Computed values

* NiGe [Pnma], MnP-type structure, axes b < a < c, in shear on (101) along [010], other stresses relaxed: DFT (r2SCAN) (remark: the structure may change to another form before the highest stress) strain perpendicular to the slip plane at a shear strain of 11.4% 0.6 %, strain perpendicular to the slip plane at a shear strain of 12.2% 0.5 %, strain perpendicular to the slip plane at a shear strain of 14% 0.1 %, strain perpendicular to the slip plane at a shear strain of 17.5% -0.7 %, strain perpendicular to the slip plane at a shear strain of 19.9% -1.4 %, strain perpendicular to the slip plane at a shear strain of 20.6% -1.7 %